{"formula": "Pt4Co4Al", "sg": "I4/mmm", "xc": "HSE06", "net magnetic moment μ [μB/atom]": 1.0}
{"formula": "FrKMnF5", "sg": "Pmmm", "xc": "PBEsol", "net magnetic moment μ [μB/atom]": 0.0}
{"formula": "tetragonal Ni4Mn3Fe intermetallic", "sg": "I4/mmm", "xc": "AM05", "net magnetic moment μ [μB/atom]": 2.0}
{"formula": "tetragonal Mn3Co4Pt intermetallic", "sg": "P-4m2", "case": "+4.5% shear, axes [100] and [001]", "xc": "PBEsol", "remark": "doubtful: a reported test of magnetic order or of stability may not show what is said of it", "net magnetic moment μ [μB/atom]": 0.2}